Computed values

With transition-state theory on r2SCAN+rVV10, we obtain for the reaction AsH3 → AsH2* + H* (opening one of the surface's Si-O bonds) on dried a-SiO2 with strained, exposed Si sites and 1.4 free OH/nm² (surface cell area 1.45 nm², p = 10 Pa) (remark: this method missed its lab check on sticking probabilities; one patch of a glass that a learned potential made; the product can fall back, so it assumes a further step that takes 1 s; the slab has a lower form; with estimated vibrations) a lg(r_net / s⁻¹) per site, competing pathways excluded, T = 150 °C of -10.9, a lg(r_net / s⁻¹) per site, competing pathways excluded, T = 250 °C of -8.7, a lg(r_net / s⁻¹) per site, competing pathways excluded, T = 350 °C of -7.6 and a lg(r_net / s⁻¹) per site, competing pathways excluded, T = 450 °C of -7.8.
With transition-state theory on optB88-vdW//r2SCAN+rVV10, we obtain for the reaction Ru(tmm)(CO)3 → Ru(tmm)(CO)2* + CO* (Ru(tmm)(CO)3 = tricarbonyl(trimethylenemethane)ruthenium) at a full inhibitor layer of pyridine (bound by pyridine → C5H4N* + ½ H2; 4.7 per nm²), less one molecule per cell, on bare W(110) (1.48 nm² cell, gas at 10 Pa) (remark: not checked against measurements; from a constrained structure, not a true saddle; the final products' energy is unknown; with estimated vibrations) a lg(r_net / s⁻¹) per site, competing pathways excluded, T = 150 °C of -18.3, a lg(r_net / s⁻¹) per site, competing pathways excluded, T = 250 °C of -15.4 and a lg(r_net / s⁻¹) per site, competing pathways excluded, T = 350 °C of -13.4.
Calculations on the reaction AlHMe2 → C2H6Al* + H* (by C-H scission, on the surface's metal atoms; AlHMe2 = hydridodimethylaluminium) on clean TiN(100) (surface cell area 1.16 nm², p = 10 Pa) with transition-state theory on rev-vdW-DF2//r2SCAN+rVV10 (remark: this method missed its lab check on sticking probabilities; assumes that the H is carried off) yield a lg(r_net / s⁻¹) per site, competing pathways excluded, T = 150 °C of -7.8, a lg(r_net / s⁻¹) per site, competing pathways excluded, T = 250 °C of -3.9, a lg(r_net / s⁻¹) per site, competing pathways excluded, T = 350 °C of -1.3 and a lg(r_net / s⁻¹) per site, competing pathways excluded, T = 450 °C of 0.3.
With transition-state theory on r2SCAN+rVV10, we obtain for the reaction O-H* + GaCl3 → O-GaCl2* + HCl on amorphous Al2O3 with 7.2 OH/nm² (surface cell area 1.11 nm², p = 10 Pa) (remark: this method missed its lab check on sticking probabilities; includes a surface proton's move; one patch of a glass that a learned potential made; other bonds change too; the saddle covers only part of the step; the slab has a lower form; with estimated vibrations) a lg(r_net / s⁻¹) per site, competing pathways excluded, T = 150 °C of -3.6, a lg(r_net / s⁻¹) per site, competing pathways excluded, T = 250 °C of -0.6, a lg(r_net / s⁻¹) per site, competing pathways excluded, T = 350 °C of 1.4 and a lg(r_net / s⁻¹) per site, competing pathways excluded, T = 450 °C of 2.8.
Calculations on the reaction [C4H9S]* + MoO2Cl2 → Cl* + [C4H9S]MoO2Cl at a full inhibitor layer of butanethiol (bound by BuSH + OH* → C4H9S* + H2O; 3.3 per nm²) on amorphous HfO2 with 6.7 OH/nm² (surface cell area 1.19 nm², p = 10 Pa) with transition-state theory on optB88-vdW//r2SCAN+rVV10 (remark: not checked against measurements; from a constrained structure, not a true saddle; in the adsorbed product the ligand only bridges to the surface; one patch of a glass that a learned potential made; the constraint may raise the top; the products lie above the transition state; the separated products may be too high; with estimated vibrations) yield a lg(r_net / s⁻¹) per site, competing pathways excluded, T = 250 °C of 4.2, a lg(r_net / s⁻¹) per site, competing pathways excluded, T = 400 °C of 3.7 and a lg(r_net / s⁻¹) per site, competing pathways excluded, T = 550 °C of 3.0.
With transition-state theory on HSE06-D3(BJ)//r2SCAN+rVV10, we obtain for the reaction O-H* + Hf(NMe2)4 → O-Hf(NMe2)3* + HNMe2 (Hf(NMe2)4 = tetrakis(dimethylamido)hafnium) at a full inhibitor layer of aniline (bound by aniline + OH* → C6H6N* + H2O; 4.3 per nm²) on amorphous InGaZnO4 with 6.9 OH/nm² (surface cell area 1.16 nm², p = 10 Pa) (remark: not checked against measurements; a higher saddle may lie on the way; its electronic state is in doubt; may be too low, as electrons probably enter the slab's coarsely sampled conduction band; one patch of a glass that a learned potential made; the slab has a lower form; with estimated vibrations) a lg(r_net / s⁻¹) per site, competing pathways excluded, T = 150 °C of -47.1, a lg(r_net / s⁻¹) per site, competing pathways excluded, T = 250 °C of -39.2 and a lg(r_net / s⁻¹) per site, competing pathways excluded, T = 350 °C of -33.8.
Calculations on the reaction Ru(tmm)(CO)3 → Ru(tmm)(CO)2* + CO (Ru(tmm)(CO)3 = tricarbonyl(trimethylenemethane)ruthenium) at a full inhibitor layer of 2,2,6,6-tetramethyl-3,5-heptanedione (enol) (bound by Hthd + NH2* → C11H19O2* + NH3; 1.7 per nm²), less one molecule per cell, on amorphous Si3N4 with surface densities of 4.3 NH2 and 4.3 NH per nm² (surface cell area 1.16 nm², p = 10 Pa) with transition-state theory on r2SCAN+rVV10 (remark: not checked against measurements; its edge-sharing tetrahedra may be unusually reactive; one patch of a glass that a learned potential made; the reference layer relaxed to a lower form; the slab has a lower form; with estimated vibrations) yield a lg(r_net / s⁻¹) per site, competing pathways excluded, T = 150 °C of -14.5, a lg(r_net / s⁻¹) per site, competing pathways excluded, T = 250 °C of -11.8 and a lg(r_net / s⁻¹) per site, competing pathways excluded, T = 350 °C of -9.9.
Calculations on the reaction MeSH → CH3S* + H* (by C-H scission; MeSH = methanethiol) on bare (0001) face of ruthenium (surface cell area 1.01 nm², p = 10 Pa) with transition-state theory on rev-vdW-DF2//r2SCAN+rVV10 (remark: this method missed its lab check on sticking probabilities; assumes that the H is carried off; with estimated vibrations) yield a lg(r_net / s⁻¹) per site, competing pathways excluded, T = 150 °C of 4.6, a lg(r_net / s⁻¹) per site, competing pathways excluded, T = 250 °C of 4.5, a lg(r_net / s⁻¹) per site, competing pathways excluded, T = 350 °C of 4.5 and a lg(r_net / s⁻¹) per site, competing pathways excluded, T = 450 °C of 4.4.
Calculations on the reaction O-[C3H9Si]* + Zr(NMe2)4 → O-Zr(NMe2)3* + [C3H9Si]NMe2 (Zr(NMe2)4 = tetrakis(dimethylamido)zirconium) at a full inhibitor layer of (dimethylamino)trimethylsilane (bound by SiMe3(NMe2) + H* → SiC3H9* + C2H7N; 3.0 per nm²) on hydroxylated m-ZrO2(-111) surface (4.5 bridging OH/nm²) (surface cell area 1.33 nm², p = 10 Pa) with transition-state theory on r2SCAN+rVV10 (remark: not checked against measurements; a higher saddle may lie on the way; from a constrained structure, not a true saddle; with estimated vibrations) yield a lg(r_net / s⁻¹) per site, competing pathways excluded, T = 150 °C of -43.1, a lg(r_net / s⁻¹) per site, competing pathways excluded, T = 250 °C of -36.4 and a lg(r_net / s⁻¹) per site, competing pathways excluded, T = 350 °C of -31.9.
With transition-state theory on optB88-vdW//r2SCAN+rVV10, we obtain for the reaction Ru(EtCp)2 → Ru(EtCp)* + EtCp* (Ru(EtCp)2 = bis(ethylcyclopentadienyl)ruthenium) at a full inhibitor layer of 3-hexyne (bound by hexyne → C6H9* + ½ H2; 2.7 per nm²) on bare (111) face of copper (surface cell area 1.48 nm², p = 10 Pa) (remark: not checked against measurements; a surface atom is drawn up, over an unknown barrier; from a constrained structure, not a true saddle; the final products' energy is unknown; with estimated vibrations) a lg(r_net / s⁻¹) per site, competing pathways excluded, T = 150 °C of -29.9, a lg(r_net / s⁻¹) per site, competing pathways excluded, T = 250 °C of -24.3 and a lg(r_net / s⁻¹) per site, competing pathways excluded, T = 350 °C of -20.4.
With transition-state theory on r2SCAN+rVV10, we obtain for the reaction Si-H* + Ru(tmm)(CO)3 → Si-Ru(CO)3(tmm·H)* (Ru(tmm)(CO)3 = tricarbonyl(trimethylenemethane)ruthenium) at a full inhibitor layer of butylphosphonic acid (bound by BuPO3H2 + H* → PC4H10O3* + H2; 5.1 per nm²), less one molecule per cell, on Si(100)-(2×1):H with one H per dimer atom (surface cell area 1.18 nm², p = 10 Pa) (remark: not checked against measurements; a surface atom is drawn up, over an unknown barrier; from a constrained structure, not a true saddle; other bonds change too; the final products' energy is unknown; with estimated vibrations) a lg(r_net / s⁻¹) per site, competing pathways excluded, T = 150 °C of -65.7, a lg(r_net / s⁻¹) per site, competing pathways excluded, T = 250 °C of -53.0 and a lg(r_net / s⁻¹) per site, competing pathways excluded, T = 350 °C of -44.3.
Calculations on the reaction [C4H9S]* + Ru(tmm)(CO)3 → [C4H9S]Ru(tmm)(CO)2* + CO (Ru(tmm)(CO)3 = tricarbonyl(trimethylenemethane)ruthenium) at a full inhibitor layer of butanethiol (bound by BuSH + OH* → C4H9S* + H2O; 3.8 per nm²), less one molecule per cell, on model ruthenium native oxide, disordered RuO2 on Ru(0001), OH density 3.8 per nm² (surface cell area 1.57 nm², p = 10 Pa) with transition-state theory on r2SCAN+rVV10 (remark: not checked against measurements; an unconfirmed saddle; its electronic state is in doubt; one patch of a glass that a learned potential made; the reference layer relaxed to a lower form; with estimated vibrations) yield a lg(r_net / s⁻¹) per site, competing pathways excluded, T = 150 °C of -18.8, a lg(r_net / s⁻¹) per site, competing pathways excluded, T = 250 °C of -15.5 and a lg(r_net / s⁻¹) per site, competing pathways excluded, T = 350 °C of -13.2.